{"formula": "Fe2Ni12GaGe", "sg": "I4/mmm", "xc": "PBEsol", "density of states N(E) averaged over approximately E_F ± 0.4 eV [states/eV per atom]": 0.791, "DOS spin polarization near E_F [%]": -34.36, "maximum spin magnetic moment on a single atom [μB]": 2.864}
{"formula": "Al5 Co6 Ti1", "sg": "Cmmm", "xc": "rVV10", "density of states N(E) averaged over approximately E_F ± 0.4 eV [states/eV per atom]": 0.615}
{"formula": "Mo2 Nb1 W5", "sg": "Cmmm", "xc": "PBEsol", "density of states N(E) averaged over approximately E_F ± 0.4 eV [states/eV per atom]": 0.483, "Hill-averaged shear modulus G_H [GPa]": 144.6, "VRH-averaged elastic modulus E [GPa]": 372.9, "Voigt-Reuss-Hill Poisson ratio ν_VRH": 0.289, "longitudinal sound velocity v_l (polycrystalline) [km s⁻¹]": 5.552, "transverse elastic wave velocity in the polycrystal [km s⁻¹]": 3.023}
{"formula": "Ca6 O7 S1 Ta1", "sg": "F-43m", "xc": "PBEsol", "density of states N(E) averaged over approximately E_F ± 0.4 eV [states/eV per atom]": 0.278, "Hill-averaged shear modulus G_H [GPa]": 60.52, "VRH-averaged elastic modulus E [GPa]": 149.2, "C11 [GPa]": 187.6, "C12 [GPa]": 45.81, "C44 [GPa]": 54.43}
{"formula": "TaVIr10", "sg": "Imm2", "case": "+2.4% biaxial strain in the (001) plane", "xc": "r2SCAN", "density of states N(E) averaged over approximately E_F ± 0.4 eV [states/eV per atom]": 0.881, "E(ε) − E(0) [meV atom⁻¹]": 31.23, "average in-plane normal stress (+ tensile, − compressive) [GPa]": 13.82}
{"formula": "F3 Mn1", "sg": "Pm-3m", "case": "spins antiparallel between neighbouring (110) planes", "xc": "PBEsol", "density of states N(E) averaged over approximately E_F ± 0.4 eV [states/eV per atom]": 0.365, "maximum spin magnetic moment on a single atom [μB]": 3.487, "total energy relative to the ferromagnetically initialized calculation [meV per Mn atom]": 220.4, "observed": "F3 Mn1 (monoclinic, C2/c): ordered moment 4 μB (for Mn, neutron diffraction)"}
{"formula": "C1 N3 Ti5 W3", "sg": "Imm2", "case": "pressure: 2 GPa", "xc": "PBEsol", "density of states N(E) averaged over approximately E_F ± 0.4 eV [states/eV per atom]": 0.602}
{"formula": "Sc6Zn6SnPb2", "sg": "C2/m", "case": "at 9 GPa", "xc": "r2SCAN", "density of states N(E) averaged over approximately E_F ± 0.4 eV [states/eV per atom]": 0.660}
{"formula": "Fe1 Ir3", "sg": "Pm-3m", "case": "[001] axis strained by +1.6%, remaining dimensions unchanged", "xc": "PBEsol+SOC", "density of states N(E) averaged over approximately E_F ± 0.4 eV [states/eV per atom]": 1.103, "maximum spin magnetic moment on a single atom [μB]": 2.328, "maximum absolute local orbital moment [μB]": 0.111}
{"formula": "Pd2ScTe3", "sg": "P-3m1", "xc": "TM", "remark": "doubtful: it relaxed to a cell whose proportions differ from the given one's by over 8%", "density of states N(E) averaged over approximately E_F ± 0.4 eV [states/eV per atom]": 0.512}
{"formula": "Ag12 Au1 In3", "sg": "Im-3m", "xc": "LDA", "density of states N(E) averaged over approximately E_F ± 0.4 eV [states/eV per atom]": 0.283}
{"formula": "B1 In2 N7 Sc4", "sg": "I4mm", "xc": "vdW-DF2", "density of states N(E) averaged over approximately E_F ± 0.4 eV [states/eV per atom]": 0.233}
{"formula": "Nb3CrC2N2", "sg": "P3m1", "case": "spins alternating (10-10) planes", "xc": "r2SCAN", "density of states N(E) averaged over approximately E_F ± 0.4 eV [states/eV per atom]": 0.421, "maximum spin magnetic moment on a single atom [μB]": 2.030}
{"formula": "Ir3 Mg4 Pt4 Rh1 Zn4", "sg": "P-43m", "xc": "r2SCAN", "density of states N(E) averaged over approximately E_F ± 0.4 eV [states/eV per atom]": 0.296}
{"formula": "Mo3 P6 Sb2 W1", "sg": "Cm", "xc": "HSE06", "density of states N(E) averaged over approximately E_F ± 0.4 eV [states/eV per atom]": 0.131}
{"formula": "Sn4 V1", "sg": "I-42m", "case": "[100] axis strained by +2%, remaining dimensions unchanged", "xc": "r2SCAN", "density of states N(E) averaged over approximately E_F ± 0.4 eV [states/eV per atom]": 0.401}
{"formula": "C4 Ge3 Si5 Sn2", "sg": "R3m", "case": "pressure: 1 GPa", "xc": "rMS-RPBEl", "density of states N(E) averaged over approximately E_F ± 0.4 eV [states/eV per atom]": 0.181}
{"formula": "O8 Pt3", "sg": "R-3", "case": "biaxially strained by +1% in the (0001) plane", "xc": "PBEsol", "density of states N(E) averaged over approximately E_F ± 0.4 eV [states/eV per atom]": 0.655, "E(ε) − E(0) [meV atom⁻¹]": 1.469, "average in-plane normal stress (+ tensile, − compressive) [GPa]": 2.507}
{"formula": "Mo2 Nb1 Ta3", "sg": "P4/mmm", "xc": "PBEsol", "density of states N(E) averaged over approximately E_F ± 0.4 eV [states/eV per atom]": 0.955}
{"formula": "InSb", "sg": "Pmna", "xc": "HSE06", "density of states N(E) averaged over approximately E_F ± 0.4 eV [states/eV per atom]": 0.443}
{"formula": "Sc3IrRhSn", "sg": "I4/mmm", "xc": "PBEsol", "density of states N(E) averaged over approximately E_F ± 0.4 eV [states/eV per atom]": 0.506}
{"formula": "S2 Ta1 Te2 W1", "sg": "P3m1", "case": "ε_biax = -3.6% in the (0001) plane, all other strains zero", "xc": "r2SCAN+D3(BJ)", "remark": "doubtful: the average over energy may be far from the value at the Fermi level itself, and can even change the other way", "density of states N(E) averaged over approximately E_F ± 0.4 eV [states/eV per atom]": 0.486}
{"formula": "Ga1 Hf4 S8", "sg": "F-43m", "case": "cell parameters taken from Ti₄GaS₈", "xc": "r2SCAN", "density of states N(E) averaged over approximately E_F ± 0.4 eV [states/eV per atom]": 0.329, "Hill-averaged shear modulus G_H [GPa]": 36.85, "VRH-averaged elastic modulus E [GPa]": 99.64, "C11 [GPa]": 158.0, "C12 [GPa]": 89.25, "C44 [GPa]": 38.58}
{"formula": "Al2 Co1 Ir2 Ti2 V1", "sg": "P-4m2", "case": "P-4m2 configuration, 100% heteroatomic pairs", "xc": "r2SCAN", "density of states N(E) averaged over approximately E_F ± 0.4 eV [states/eV per atom]": 0.193, "DOS spin polarization near E_F [%]": 55.75, "maximum spin magnetic moment on a single atom [μB]": 2.206}